Relaxed structures from a DFT study of SiH3 adsorbed on Si-terminated tetragonal MoSi2(112) precovered with 5.6 I per nm²

They can include metastable forms and reference structures, such as a clean host or a free molecule. Learned potentials proposed many of the starting structures, and made any amorphous part.

A slab (H3I7Mo24Si61), relaxed in rev-vdW-DF2 with the first 48 atoms held:
95
Lattice="12.8556 0 0 -3.222 9.6417 0 0 0 25" pbc="T T F"
Si 3.178 3.18 6
Si 9.606 3.18 6
Si -0.039 6.394 6
Si 6.389 6.394 6
Si 3.172 9.608 6
Si 9.6 9.608 6
Si 5.609 2.397 6.673
Si 12.036 2.397 6.673
Si 2.392 5.611 6.673
Si 8.82 5.611 6.673
Si -0.825 8.825 6.673
Si 5.603 8.825 6.673
Mo 1.581 1.583 7.321
Mo 8.009 1.583 7.321
Mo 4.793 4.797 7.321
Mo 11.22 4.797 7.321
Mo 1.576 8.011 7.321
Mo 8.004 8.011 7.321
Si 3.982 0.769 7.968
Si 10.41 0.769 7.968
Si 0.765 3.983 7.968
Si 7.193 3.983 7.968
Si 3.977 7.197 7.968
Si 10.404 7.197 7.968
Si 3.196 3.199 8.641
Si 9.624 3.199 8.641
Si -0.02 6.413 8.641
Si 6.407 6.413 8.641
Si 3.191 9.627 8.641
Si 9.619 9.627 8.641
Mo 5.597 2.385 9.289
Mo 12.024 2.385 9.289
Mo 2.38 5.599 9.289
Mo 8.808 5.599 9.289
Mo -0.836 8.813 9.289
Mo 5.591 8.813 9.289
Si 1.57 1.571 9.937
Si 7.997 1.571 9.937
Si 4.781 4.785 9.937
Si 11.209 4.785 9.937
Si 1.564 7.999 9.937
Si 7.992 7.999 9.937
Si 4 0.787 10.609
Si 10.428 0.787 10.609
Si 0.784 4.001 10.609
Si 7.212 4.001 10.609
Si 3.995 7.215 10.609
Si 10.423 7.215 10.609
Mo 9.621 3.164 11.241
Mo 6.415 6.412 11.247
Mo 9.6 9.627 11.243
Mo 3.188 3.174 11.282
Mo -0.019 6.403 11.261
Mo 3.175 9.631 11.271
Si 11.978 2.44 11.847
Si -0.869 8.848 11.841
Si 5.62 2.401 11.864
Si 2.393 5.609 11.873
Si 8.849 5.6 11.854
Si 5.603 8.821 11.871
Si 8.038 8.023 12.629
Si 1.709 1.536 12.651
Si 8.034 1.575 12.691
Si 4.832 4.788 12.738
Si 1.613 8.002 12.73
Si 11.205 4.763 12.807
Mo 7.261 4.009 13.102
Mo 4.022 7.211 13.114
Mo 10.425 7.221 13.149
Mo 0.826 4.03 13.222
Mo 10.41 0.748 13.278
Mo 4.053 0.809 13.263
Si 0.028 6.3 13.816
Si 6.456 6.321 13.819
Si 3.261 3.175 13.856
Si 9.599 3.236 13.885
Si 3.266 9.562 13.865
Si -0.232 1.739 14.038
Si -0.573 8.514 14.248
Si 5.982 2.309 14.447
Si 2.749 5.512 14.469
Si 8.924 5.606 14.472
Si 5.815 8.556 14.482
Si 9.399 9.101 14.508
Si 9.652 1.475 15.606
H 9.643 3.099 15.609
H 8.23 1.387 16.032
I 0.092 3.365 15.977
I 3.574 0.151 16.172
H 10.612 1.4 16.741
I 5.761 2.822 16.924
I 9.011 5.343 16.978
I 2.548 5.808 16.963
I 5.67 8.193 16.988
I 9.496 9.107 17.05

A slab (H3I7Mo24Si61), relaxed in rev-vdW-DF2 with the first 48 atoms held:
95
Lattice="12.8556 0 0 -3.222 9.6417 0 0 0 25" pbc="T T F"
Si 3.178 3.18 6
Si 9.606 3.18 6
Si -0.039 6.394 6
Si 6.389 6.394 6
Si 3.172 9.608 6
Si 9.6 9.608 6
Si 5.609 2.397 6.673
Si 12.036 2.397 6.673
Si 2.392 5.611 6.673
Si 8.82 5.611 6.673
Si -0.825 8.825 6.673
Si 5.603 8.825 6.673
Mo 1.581 1.583 7.321
Mo 8.009 1.583 7.321
Mo 4.793 4.797 7.321
Mo 11.22 4.797 7.321
Mo 1.576 8.011 7.321
Mo 8.004 8.011 7.321
Si 3.982 0.769 7.968
Si 10.41 0.769 7.968
Si 0.765 3.983 7.968
Si 7.193 3.983 7.968
Si 3.977 7.197 7.968
Si 10.404 7.197 7.968
Si 3.196 3.199 8.641
Si 9.624 3.199 8.641
Si -0.02 6.413 8.641
Si 6.407 6.413 8.641
Si 3.191 9.627 8.641
Si 9.619 9.627 8.641
Mo 5.597 2.385 9.289
Mo 12.024 2.385 9.289
Mo 2.38 5.599 9.289
Mo 8.808 5.599 9.289
Mo -0.836 8.813 9.289
Mo 5.591 8.813 9.289
Si 1.57 1.571 9.937
Si 7.997 1.571 9.937
Si 4.781 4.785 9.937
Si 11.209 4.785 9.937
Si 1.564 7.999 9.937
Si 7.992 7.999 9.937
Si 4 0.787 10.609
Si 10.428 0.787 10.609
Si 0.784 4.001 10.609
Si 7.212 4.001 10.609
Si 3.995 7.215 10.609
Si 10.423 7.215 10.609
Mo 3.209 3.197 11.245
Mo 9.609 3.202 11.249
Mo -0.039 6.407 11.258
Mo 6.411 6.391 11.278
Mo 3.201 9.631 11.254
Mo 9.617 9.607 11.258
Si 5.608 2.4 11.873
Si 12.017 2.391 11.912
Si 2.411 5.605 11.854
Si 8.753 5.659 11.868
Si -0.833 8.825 11.868
Si 5.622 8.831 11.875
Si 8.044 1.618 12.609
Si -1.482 4.742 12.591
Si 1.588 1.578 12.746
Si 4.796 4.775 12.72
Si 1.581 7.994 12.734
Si 8.035 8.024 12.772
Mo 4.017 0.776 13.104
Mo 0.843 4.001 13.124
Mo 3.985 7.223 13.098
Mo 10.438 0.797 13.166
Mo -2.377 7.263 13.234
Mo 7.215 3.928 13.282
Si 3.218 3.127 13.839
Si 0.047 6.325 13.848
Si 6.289 6.623 13.828
Si 3.202 9.559 13.82
Si 9.642 9.595 13.832
Si 9.504 4.917 13.995
Si -0.519 2.239 14.508
Si 5.692 2.187 14.491
Si 9.379 2.643 14.516
Si 2.602 5.527 14.454
Si -0.454 8.71 14.454
Si 5.561 8.939 14.519
I 6.591 5.119 15.831
I 9.97 6.517 15.974
H 1.55 2.09 16.727
Si 0.057 2.205 16.802
I 5.447 1.972 16.993
I 9.329 2.722 17.049
I 2.545 5.515 16.96
I 5.535 8.572 17.006
I -0.282 8.695 16.966
H 12.352 1.015 17.512
H -0.303 3.474 17.492

A slab (H3I7Mo24Si61), relaxed in rev-vdW-DF2 with the first 48 atoms held:
95
Lattice="12.8556 0 0 -3.222 9.6417 0 0 0 25" pbc="T T F"
Si 3.178 3.18 6
Si 9.606 3.18 6
Si -0.039 6.394 6
Si 6.389 6.394 6
Si 3.172 9.608 6
Si 9.6 9.608 6
Si 5.609 2.397 6.673
Si 12.036 2.397 6.673
Si 2.392 5.611 6.673
Si 8.82 5.611 6.673
Si -0.825 8.825 6.673
Si 5.603 8.825 6.673
Mo 1.581 1.583 7.321
Mo 8.009 1.583 7.321
Mo 4.793 4.797 7.321
Mo 11.22 4.797 7.321
Mo 1.576 8.011 7.321
Mo 8.004 8.011 7.321
Si 3.982 0.769 7.968
Si 10.41 0.769 7.968
Si 0.765 3.983 7.968
Si 7.193 3.983 7.968
Si 3.977 7.197 7.968
Si 10.404 7.197 7.968
Si 3.196 3.199 8.641
Si 9.624 3.199 8.641
Si -0.02 6.413 8.641
Si 6.407 6.413 8.641
Si 3.191 9.627 8.641
Si 9.619 9.627 8.641
Mo 5.597 2.385 9.289
Mo 12.024 2.385 9.289
Mo 2.38 5.599 9.289
Mo 8.808 5.599 9.289
Mo -0.836 8.813 9.289
Mo 5.591 8.813 9.289
Si 1.57 1.571 9.937
Si 7.997 1.571 9.937
Si 4.781 4.785 9.937
Si 11.209 4.785 9.937
Si 1.564 7.999 9.937
Si 7.992 7.999 9.937
Si 4 0.787 10.609
Si 10.428 0.787 10.609
Si 0.784 4.001 10.609
Si 7.212 4.001 10.609
Si 3.995 7.215 10.609
Si 10.423 7.215 10.609
Mo 6.412 6.387 11.243
Mo 3.185 9.622 11.233
Mo 12.823 0 11.271
Mo 3.177 3.196 11.266
Mo 9.607 3.168 11.26
Mo 0 6.391 11.276
Si 12.012 2.448 11.822
Si 5.565 2.432 11.851
Si 2.402 5.613 11.885
Si 8.836 5.588 11.859
Si -0.811 8.821 11.866
Si 5.563 8.827 11.886
Si 8.107 1.524 12.621
Si 1.637 8.024 12.637
Si 1.638 1.554 12.684
Si 4.793 4.772 12.71
Si 8.011 7.98 12.671
Si 11.251 4.777 12.822
Mo 4.047 7.219 13.149
Mo 10.443 7.212 13.095
Mo 4.008 0.763 13.153
Mo 10.453 0.782 13.246
Mo 7.26 4.035 13.233
Mo 0.826 4.045 13.264
Si 6.451 6.314 13.775
Si 3.242 3.063 13.894
Si 9.634 3.187 13.892
Si 0.012 6.423 13.853
Si 9.639 9.387 13.889
Si 6.185 1.744 14.052
Si -0.386 1.995 14.168
Si 2.889 5.397 14.484
Si 9.174 5.554 14.458
Si 6.012 8.499 14.46
Si -0.649 8.723 14.485
Si 2.918 9.085 14.479
Si 9.708 1.365 15.628
H 9.487 2.965 15.629
I 6.377 3.472 15.954
H 8.341 1.07 16.141
I 0.161 3.432 16.13
H 10.721 1.37 16.722
I 6.369 7.986 16.93
I -1.316 9.026 16.911
I 3.073 5.336 17.007
I 9.459 5.508 16.958
I 2.523 9.168 16.969

A slab (H3I7Mo24Si61), relaxed in rev-vdW-DF2 with the first 48 atoms held:
95
Lattice="12.8556 0 0 -3.222 9.6417 0 0 0 25" pbc="T T F"
Si 3.178 3.18 6
Si 9.606 3.18 6
Si -0.039 6.394 6
Si 6.389 6.394 6
Si 3.172 9.608 6
Si 9.6 9.608 6
Si 5.609 2.397 6.673
Si 12.036 2.397 6.673
Si 2.392 5.611 6.673
Si 8.82 5.611 6.673
Si -0.825 8.825 6.673
Si 5.603 8.825 6.673
Mo 1.581 1.583 7.321
Mo 8.009 1.583 7.321
Mo 4.793 4.797 7.321
Mo 11.22 4.797 7.321
Mo 1.576 8.011 7.321
Mo 8.004 8.011 7.321
Si 3.982 0.769 7.968
Si 10.41 0.769 7.968
Si 0.765 3.983 7.968
Si 7.193 3.983 7.968
Si 3.977 7.197 7.968
Si 10.404 7.197 7.968
Si 3.196 3.199 8.641
Si 9.624 3.199 8.641
Si -0.02 6.413 8.641
Si 6.407 6.413 8.641
Si 3.191 9.627 8.641
Si 9.619 9.627 8.641
Mo 5.597 2.385 9.289
Mo 12.024 2.385 9.289
Mo 2.38 5.599 9.289
Mo 8.808 5.599 9.289
Mo -0.836 8.813 9.289
Mo 5.591 8.813 9.289
Si 1.57 1.571 9.937
Si 7.997 1.571 9.937
Si 4.781 4.785 9.937
Si 11.209 4.785 9.937
Si 1.564 7.999 9.937
Si 7.992 7.999 9.937
Si 4 0.787 10.609
Si 10.428 0.787 10.609
Si 0.784 4.001 10.609
Si 7.212 4.001 10.609
Si 3.995 7.215 10.609
Si 10.423 7.215 10.609
Mo 3.193 3.189 11.254
Mo 9.628 3.2 11.257
Mo -0.012 6.402 11.284
Mo 6.398 6.4 11.253
Mo 3.18 9.63 11.288
Mo 9.614 9.627 11.252
Si 12.037 2.412 11.868
Si 8.826 5.614 11.854
Si -0.817 8.832 11.866
Si 5.601 8.825 11.869
Si 5.588 2.381 12.024
Si 2.389 5.606 11.993
Si 8.062 1.581 12.595
Si 4.872 4.767 12.569
Si 1.545 1.584 12.693
Si 1.634 8.022 12.745
Si 7.977 7.988 12.738
Si 11.208 4.79 12.763
Mo 10.437 0.789 13.124
Mo 7.285 4.01 13.15
Mo 10.394 7.23 13.103
Mo 3.944 0.783 13.188
Mo 0.767 3.943 13.173
Mo 4.065 7.25 13.176
Si 3.151 3.157 13.81
Si -0.165 6.637 13.786
Si 9.554 9.568 13.825
Si 9.637 3.123 13.856
Si 6.437 6.311 13.856
Si 3.181 9.63 13.891
Si -0.717 2.287 14.48
Si 9.026 5.559 14.451
Si 5.935 8.666 14.464
Si -0.986 9.007 14.483
Si 3.679 5.358 14.733
Si 6.781 2.249 14.868
Si 4.28 1.191 15.647
H 5.401 2.412 15.728
I 0.74 5.323 15.75
H 5.071 0.261 16.522
H 3.345 1.96 16.531
I 9.318 5.6 16.925
I 6.431 8.313 16.892
I 8.009 2.04 17.04
I -0.687 2.102 16.989
I -1.087 8.727 16.998
I 4.444 4.933 17.094

A slab (I7Mo24Si60), relaxed in rev-vdW-DF2 with the first 48 atoms held:
91
Lattice="12.8556 0 0 -3.222 9.6417 0 0 0 25" pbc="T T F"
Si 3.178 3.18 6
Si 9.606 3.18 6
Si -0.039 6.394 6
Si 6.389 6.394 6
Si 3.172 9.608 6
Si 9.6 9.608 6
Si 5.609 2.397 6.673
Si 12.036 2.397 6.673
Si 2.392 5.611 6.673
Si 8.82 5.611 6.673
Si -0.825 8.825 6.673
Si 5.603 8.825 6.673
Mo 1.581 1.583 7.321
Mo 8.009 1.583 7.321
Mo 4.793 4.797 7.321
Mo 11.22 4.797 7.321
Mo 1.576 8.011 7.321
Mo 8.004 8.011 7.321
Si 3.982 0.769 7.968
Si 10.41 0.769 7.968
Si 0.765 3.983 7.968
Si 7.193 3.983 7.968
Si 3.977 7.197 7.968
Si 10.404 7.197 7.968
Si 3.196 3.199 8.641
Si 9.624 3.199 8.641
Si -0.02 6.413 8.641
Si 6.407 6.413 8.641
Si 3.191 9.627 8.641
Si 9.619 9.627 8.641
Mo 5.597 2.385 9.289
Mo 12.024 2.385 9.289
Mo 2.38 5.599 9.289
Mo 8.808 5.599 9.289
Mo -0.836 8.813 9.289
Mo 5.591 8.813 9.289
Si 1.57 1.571 9.937
Si 7.997 1.571 9.937
Si 4.781 4.785 9.937
Si 11.209 4.785 9.937
Si 1.564 7.999 9.937
Si 7.992 7.999 9.937
Si 4 0.787 10.609
Si 10.428 0.787 10.609
Si 0.784 4.001 10.609
Si 7.212 4.001 10.609
Si 3.995 7.215 10.609
Si 10.423 7.215 10.609
Mo 3.186 9.619 11.242
Mo 3.198 3.2 11.264
Mo 9.628 3.203 11.253
Mo -0.014 6.403 11.293
Mo 6.401 6.403 11.255
Mo 9.617 9.63 11.251
Si 5.616 2.394 11.873
Si 12.039 2.412 11.869
Si 8.825 5.609 11.863
Si -0.817 8.843 11.866
Si 5.602 8.837 11.857
Si 2.382 5.601 11.983
Si 4.857 4.771 12.591
Si 1.57 1.592 12.697
Si 8.007 1.562 12.75
Si 1.626 8.042 12.722
Si 7.978 8.004 12.733
Si 11.209 4.798 12.763
Mo 4.014 0.822 13.137
Mo 10.433 0.792 13.12
Mo 7.239 3.998 13.139
Mo 4.058 7.227 13.144
Mo 10.383 7.24 13.112
Mo 0.771 3.94 13.179
Si 9.613 3.146 13.84
Si -0.184 6.718 13.803
Si 3.215 9.533 13.85
Si 9.567 9.582 13.83
Si 3.176 3.145 13.863
Si 6.423 6.34 13.853
Si 5.91 2.214 14.482
Si -0.759 2.313 14.477
Si 8.929 5.606 14.471
Si 5.839 8.741 14.462
Si -0.946 9.099 14.495
Si 3.548 5.389 14.715
I 0.669 5.345 15.739
I 6.202 1.775 16.939
I 6.059 8.707 16.939
I 12.046 2.157 16.986
I 9.025 5.523 16.964
I -0.841 8.99 16.989
I 4.263 5.126 17.093
